formula, symmetry, system, theory, remark, result
uncovered (110) face of molybdenum, -, "band of the scissor of CH2 bonded to three Mo (one mode per cell) at the reacting site after the step Me* → CH2* + H* (earlier: Me is adsorbed alone), 1.1 nm² surface cell", PBEsol, such values missed their lab check in r2SCAN+rVV10; the product may have lower forms, harmonic wavenumber 1397 cm-1
amorphous indium gallium oxide with an atomic In:Ga ratio of 1:2, -, "O atom (bonded to 1 In and 1 Ga; 2.88 Å from the defect) at interstitial H (charge -1; as H on metal; nearest metals Ga at 1.6 Å, In at 1.9 Å, Ga at 2.9 Å, Ga at 3.3 Å and In at 3.6 Å)", r2SCAN, "not checked against measurements; a learned potential made the glass; usually not the lowest form at this charge; without the cell's charged background, about 0.2 eV higher per unit of positive charge; with the core hole its sign may differ", initial-state O 1s binding-energy shift (relative to its element's mean in the defect-free film) -0.89 eV; initial-state O 1s binding-energy shift (relative to the same atom without the defect) 0.07 eV
a-InGaZnO (In:Ga:Zn = 2:1:2), -, "O atom (bonded to 2 Ga and 1 Zn; 3.36 Å from the defect) at two interstitial H from a split H2 (charge 0; as one H on metal and a hydroxyl; the metals nearest to either H are In at 1.9 Å, Zn at 2.4 Å, Zn at 2.4 Å, Zn at 2.5 Å and Zn at 2.5 Å)", HSE06 on r2SCAN geometries, such values missed their lab check; a learned potential made the glass, quadrupole coupling C_Q of ¹⁷O 3.95 MHz
glassy Ga2O3, -, "Ga atom (bonded to 4 O; 3.34 Å from the defect) at an O vacancy (charge 0; the missing O was bonded to 3 Ga; nearest metals Ga at 1.4 Å, Ga at 1.8 Å, Ga at 2.2 Å, Ga at 2.8 Å and Ga at 3.0 Å)", LAK on r2SCAN geometries, "such values missed their lab check; a learned potential made the glass; the sign means little, as η is near 1", quadrupole coupling C_Q of ⁷¹Ga 17.4 MHz
orthorhombic NiSi, Pnma, "interstitial phosphorus (P_i) diffusion, ground state P_Si with the Si atom pushed out, slow axis [001]", RPBE + harmonic transition-state theory on rescaled r2SCAN geometries and vibrations, "not checked against measurements; the lowest interstitial has a host atom off its site, which may take a high barrier to reach; in the undisturbed crystal it would dissolve less, bind to vacancies much more strongly and perhaps move faster; one saddle of the network is mostly a move of host atoms, with an assumed prefactor; most of the impurity would be trapped at vacancies, so a measured diffusivity would be lower; reaching this path from the most stable site may cost more", log10 of the diffusivity in m²/s (100 °C) -28.4; log10 of the diffusivity in m²/s (400 °C) -18.7; log10 of the diffusivity in m²/s (800 °C) -14.4; activation energy of diffusion (Arrhenius slope at 400 °C) 1.58 eV; log10 of the diffusion prefactor D0 in m²/s (400 °C) -6.9
single CuInP2S6-type layer of CuInP2Se6, -, "at +4% biaxial strain, uniform polarization reversal at fixed lattice, at the transition state", r2SCAN+rVV10, not checked against measurements, shortest In-Se distance (In with 6 neighbors) 2.72 Å; longest In-Se distance (In with 6 neighbors) 2.90 Å; shortest Cu-Se distance (Cu with 6 neighbors) 2.39 Å; longest Cu-Se distance (Cu with 6 neighbors) 3.58 Å
hydroxylated α-Al2O3(0001) termination with 15.3 μ-OH/nm², -, "C atom (in a molecule with no bond to the surface; bonded to 3 C and Pt) of intact adsorbed Pt(MeCp)Me3, coverage = 0.73/nm2", r2SCAN+rVV10, -, shortest bond length C-C 1.42 Å; longest bond length C-C 1.49 Å; bond length C-Pt 2.35 Å; height above the adsorbate-free surface's top heavy atom 3.7 Å
cubic Y2O3, Ia-3, "Zr_Y–O_i, charge 0, spin 1/2, on the Y site with 6 O at a mean 2.28 Å, about C1 symmetry, nucleus: Y with 7 O at 2.23 to 2.52 Å, 2.52 Å from the atom with the most spin", PBEsol on HSE06 geometries, this charge is never the stable one; the isotropic part lacks core polarization, isotropic ⁸⁹Y hyperfine coupling a 1.08 MHz; axial ⁸⁹Y hyperfine coupling b (A∥ = a + 2b) -1.24 MHz
monoclinic HfO2, -, "Ta_Hf–N_i, charge state 0, at the O site coordinated by 3 Hf at 2.04–2.14 Å", r2SCAN, such values missed their lab check, initial-state O 1s binding-energy shift from the perfect crystal (one atom 1.0 Å from the defect's centre) 1.54 eV; initial-state O 1s binding-energy shift from the perfect crystal (one atom 2.2 Å from the defect's centre) -0.07 eV; initial-state O 1s binding-energy shift from the perfect crystal (one atom 2.3 Å from the defect's centre) 0.35 eV; initial-state O 1s binding-energy shift from the perfect crystal (one atom 2.6 Å from the defect's centre) 0.19 eV; initial-state O 1s binding-energy shift from the perfect crystal (one atom 2.7 Å from the defect's centre) 0.19 eV; initial-state O 1s binding-energy shift from the perfect crystal (one atom 2.9 Å from the defect's centre) 0.21 eV
ZrF4(-111) in the β phase, -, "ligand transfer F* + BBr3 → Br* + BFBr2, which hands Br to a top Zr atom (originally bonded to 6 F), 1.80 nm² supercell", HSE06-D3(BJ)//r2SCAN+rVV10, not checked against measurements, "adsorption energy before reaction (negative if bound) -0.63 eV; reaction energy (from the separated reactants to the separated products) -0.44 eV; reaction energy (from the separated reactants to the adsorbed products, before desorption) -0.97 eV; desorption energy of the gaseous product 0.53 eV"
aqueous-phase reaction of HF2⁻ and NH4⁺ with the silicon cluster model SiH2F-SiH3 that breaks the Si–Si bond, -, "3 extra explicit H2O, [preassociated etchant] = 1 M, associative mechanism", DLPNO-CCSD(T)/CBS//B3LYP-D4 plus ωB97M-V/SMD solvation, this method missed its lab check, Gibbs energy of the product complex relative to the separated reactants (25 °C) -120.1 kJ/mol
Co grown on Co(0001) by thermal ALD from CoCp(CO)2 and H2O, -, "doses: 10 Pa for 2 s then 100 Pa for 10 s, with 5 s purges", a mean-field microkinetic model on r2SCAN+rVV10//rev-vdW-DF2 (worse than guessing on published processes), "this model missed its lab check; the model has no sink for the precursor's carbon, so any that stays limits growth; no sign that the precursor is stable", highest temperature of the ALD window (scanned from 50 to 400 °C) 400 °C
the reaction Ru(hfac)2(CO)2* → Ru(hfac)2(CO)* + CO* on Ru(0001) precovered with 12.6 Si per nm², -, "1.59 nm² cell, hfac: hexafluoroacetylacetonate", rev-vdW-DF2, this method missed its lab check on clean surfaces' barriers; the layer has a lower arrangement that the search missed; the surface itself rearranges; the search may have missed a lower arrangement of the layer, energy of the transition state relative to the gas-phase reactant -0.19 eV
"SiO2(101) (α-cristobalite, 4.9 single silanols/nm²)", -, "band of the O-C stretch of CH3 bonded to O (the lower in wavenumber of 2 such; one mode per cell) at the reacting site after the step O-Hf(OMe)3* + H2O → O-Hf(OH)(OMe)2* + MeOH (earlier: Hf(OMe)4 monomer binds at O-H and loses OMe as MeOH), 1.6 nm² surface cell", r2SCAN+rVV10, such values missed their lab check in r2SCAN+rVV10; the product may have lower forms, harmonic wavenumber 1107 cm-1
"shorted parallel-plate capacitor made of (0001)-oriented WZ Al0.67Sc0.33N and (111)-oriented, titanium-terminated TiN electrodes", -, "8 cation planes thick, ordered alloy with zigzag chains of the rarer cation, rock-salt TiN strained to fit the film, abrupt single-domain model, with 1/3 H added for each outermost cation at its top interface, polarized toward the top interface", RPBE on r2SCAN+rVV10 geometries, the same calculation in HSE06 missed its lab check; the electrode is strained by up to 5.6%, electron barrier (interface that the polarization points away from) 0.62 eV; electron barrier (interface that the polarization points toward) 1.34 eV; hole barrier (interface that the polarization points away from) 2.41 eV; hole barrier (interface that the polarization points toward) 1.69 eV
a shorted capacitor of polar (Pca21) Hf0.5Zr0.5O2 (001) between O-ended RuO2(100) electrodes, -, "8 cation planes thick, ordered alloy, rutile RuO2 strained to fit the film, abrupt single-domain model, polarization counted from cubic fluorite, with 1/2 O added and 1/2 H added for each outermost cation at its top interface, polarized away from the top interface", r2SCAN+rVV10, not checked against measurements; sensitive to spin; the film became distorted at an interface; sensitive to spin in the reference capacitor; the reference film became distorted at an interface, shift of the top interface's electron barrier from the stoichiometric interface's 0.13 eV
rhombohedral LaAlO3, R-3c, interstitial W, HSE06, "a lower state may be missing; spin-orbit coupling matters here, and is left out; less sure for a partly filled d or f shell; r2SCAN misplaces the host's 4f levels; an unsure finite-size correction; the host's gap may be too narrow; the guest may have taken a host atom's site; this method missed its lab check", transition level above valence band (+6/+5) 2.15 eV; transition level below conduction band (+6/+5) 3.33 eV
LaCl3(10-10), -, "reaction La* + Cl* + HCOOH(g) → La(HCOO)* + HCl(g) at a top La atom (originally bonded to 8 Cl), 1.96 nm² cell", RPBE//r2SCAN+rVV10, not checked against measurements, reaction energy of the ligand's uptake -0.16 eV
GeSe with an amorphous structure, -, "reaction Ge-Ge + HCl → Ge-Cl + H-Ge of one molecule with one Ge-Ge bond, reacting bond 2.58 Å long, chosen for a low transition-state energy, attacked atom Ge bonded to 3 Se and 1 Ge, leaving atom Ge bonded to 1 Se and 2 Ge, angles 93° and 97° to the bond", r2SCAN on r2SCAN+rVV10 geometries, not checked against measurements; a learned potential made the glass, energy of the molecule beside the bond before it reacts (relative to the free gas and the empty glass) 0.61 eV
amorphous gallium zinc oxide with an atomic Ga:Zn ratio of 1:5, -, "Zn atom (neighbours O at 1.91, 1.95 and 2.02 Å; H at 1.78 Å; nearest metal Zn at 2.95 Å; 1.78 Å from the defect) at an O vacancy holding two H (charge 0; as two H on metals; the missing O was bonded to 4 Zn; nearest metals Zn at 1.6 Å, Zn at 2.1 Å, Zn at 2.1 Å, Zn at 2.7 Å and Zn at 3.5 Å)", r2SCAN, not checked against measurements; a learned potential made the glass; includes a lasting rearrangement of the glass; with the core hole its sign may differ, initial-state Zn 1s binding-energy shift (relative to its element's mean in the defect-free film) 0.53 eV; initial-state Zn 1s binding-energy shift (relative to the same atom without the defect) 0.83 eV
cubic NiAl, Pm-3m, "randomly placed Zn atoms on Al sites, defect-to-lattice-site ratio 11.8:100, corresponding to 24% of the aluminum positions", PBEsol, -, density 6.75 g/cm³; volume change from the perfect crystal with as many sites (uncertain by 0.5 points or more) -0.1 %
InAl3P4, P-43m, "interstitial Mn, an ordered alloy", HSE06, a lower state may be missing; this method missed its lab check on levels, zero phonon line (hole capture at charge +1) 1.57 eV; relaxation energy (hole capture at charge +1) 0.20 eV; emission peak if radiative (hole capture at charge +1) 1.37 eV; emission width at 300 K (hole capture at charge +1) 0.26 eV
clean Cu2O(111), -, "surface Cu atom (bonded to O; 0.9 Å below the adsorbate-free surface's top heavy atom; one of 4 alike) beside reacted GaMe3 (split into C2H6Ga (on O) and CH3O (with O from the slab, with no bond to the surface)), coverage = 0.81/nm2", r2SCAN on r2SCAN+rVV10 geometries, "another termination may be more stable; the surface is metastable, as it has a lower form; includes a rearrangement of the slab; other products may be lower", "Bader charge of Cu (ground state) 0.35 e; Bader charge of Cu (with the core hole, counting its charge) 0.85 e; range of the initial-state Cu 2p3/2 shifts over the like atoms (highest less lowest) 0.25 eV"
interstitial H in the near-interface region of the SiO2/GaN(1-100) system, -, "0.1 Å into the amorphous SiO2 from interface 1, bonded to 1 N at charge +1, bonded to 1 N at charge -1, Fermi level at the VBM of GaN, against H2 molecules", HISS, one site in one model; its depth differs with its charge; not checked against measurements, formation energy (charge +1) -2.34 eV
fcc Ir Σ7 (321)[-111] symmetrical tilt boundary containing Al, -, A = 0.83 nm² per solute, r2SCAN, not checked against measurements, free-surface segregation energy from a substitutional site in bulk Ir (negative if bound) (solute at its most stable site on either fracture surface) -1.01 eV
a-InGaZnO (In:Ga:Zn = 4:2:3), -, metal with a share of the trapped electrons at interstitial H (charge -1; with two electrons trapped on metals), LAK ΔSCF on r2SCAN geometries, "not checked against measurements; a learned potential made the glass; without the cell's charged background, about 0.2 eV higher per unit of positive charge; most sites may ionize in a larger cell; some sites include a lasting rearrangement of the glass; most sites are probably less stable than at charge +1", "core-level In 3d binding-energy shift (relative to its element's mean in the defect-free film, mean over 30 sites where that is In) -0.50 eV; core-level In 3d binding-energy shift (relative to its element's mean in the defect-free film, lowest of 30 sites where that is In) -1.06 eV; core-level In 3d binding-energy shift (relative to its element's mean in the defect-free film, highest of 30 sites where that is In) 0.10 eV; core-level In 3d binding-energy shift (relative to its element's mean in the defect-free film, mean over the 9 sites where it's bonded to 3 O) -0.48 eV; core-level In 3d binding-energy shift (relative to its element's mean in the defect-free film, mean over the 16 sites where it's bonded to 4 O) -0.51 eV"
the reaction C6H6* → CHCHCHCHCHCH* on Pt(111), -, -, harmonic transition-state theory on RPBE//rev-vdW-DF2, -, log10 of the forward rate constant in s⁻¹ (200 °C) -5.9; log10 of the forward rate constant in s⁻¹ (300 °C) -2.5; log10 of the forward rate constant in s⁻¹ (400 °C) -0.1; log10 of the backward rate constant in s⁻¹ (300 °C) 6.0; log10 of the reaction probability per collision from the gas (300 °C) -18.7
amorphous gallium zinc oxide with an atomic Ga:Zn ratio of 1:2, -, "Ga atom (bonded to 4 O; 3.99 Å from the defect) at an O vacancy holding two H (charge +2; as one H on metal and a hydroxyl; the missing O was bonded to 2 Ga and 1 Zn; nearest metals Ga at 1.9 Å, Ga at 1.9 Å, Ga at 2.9 Å, Zn at 3.0 Å and Zn at 3.3 Å)", r2SCAN, such values missed their lab check; a learned potential made the glass, quadrupole coupling C_Q of ⁷¹Ga -16.2 MHz; field-gradient asymmetry η 0.86
hexagonal GaN, -, "As_N–Mn_Ga, charge -1, spin 5/2, about C3v symmetry, nucleus: Ga with 3 N at 1.94 to 1.95 Å and 1 As at 2.25 Å, 3.84 Å from the atom with the most spin, mean of 3 alike", DD-PBE0 on HSE06 geometries, the isotropic part lacks core polarization, isotropic ⁶⁹Ga hyperfine coupling a 10.6 MHz; axial ⁶⁹Ga hyperfine coupling b (A∥ = a + 2b) 0.79 MHz
molybdenum segregated at the Rh(111)∥TiN(001) coincidence interface, -, "areal solute density 1/1.00 nm⁻², commensurate 16:11 surface cells, θ = 4.3°, ε(TiN) = 2.4%, -0.8%", PBEsol, "the same calculation in r2SCAN missed its lab check; an idealized interface, with no sites tried inside the TiN", Rice-Wang change in the work of separation per solute atom (negative if embrittling) (solute on the Rh fracture surface) -0.15 eV
HfZrO4, Pc, "V_O–V_O, on the O site with 2 Hf + 1 Zr neighbours at a mean 2.11 Å and the O site with 2 Hf + 2 Zr neighbours at a mean 2.19 Å, net spin 0 μB at charge -2 and 1 μB at charge -3", DD-r2SCAN, one charge is never the lowest (negative U), transition level above valence band (-2/-3) 5.73 eV; transition level below conduction band (-2/-3) 0.60 eV
amorphous Ga-Zn oxide (Ga:Zn = 2:1), -, "O atom (bonded to 2 Ga and 1 Zn; 2.62 Å from the defect) at interstitial H (charge -1; as a hydroxyl; nearest metals Ga at 2.4 Å, Zn at 2.7 Å, Ga at 2.8 Å, Ga at 3.0 Å and Ga at 3.0 Å)", LAK on r2SCAN geometries, such values missed their lab check; a learned potential made the glass; metals trap two of the electrons, quadrupole coupling C_Q of ¹⁷O 5.04 MHz